Calculated properties

An In atom (bonded to 6 O; 2.57 Å from the defect) at an O vacancy holding one H (charge -1; as H on metal; the missing O was bonded to 2 In and 1 Ga; nearest metals Zn at 1.7 Å, In at 2.0 Å, In at 2.5 Å, Zn at 3.0 Å and Ga at 3.5 Å) in a-InGaZnO4 (cooling rate 270 K/ps) was studied in HSE06 on r2SCAN geometries (remark: such values missed their lab check, which had only other elements; a learned potential made the glass; it may ionize in a larger cell; metals trap two of the electrons, and in HSE06 such forms are almost never as stable as charge +1; the sign means little, as η is near 1), where its quadrupole coupling C_Q of ¹¹⁵In equals -324 MHz.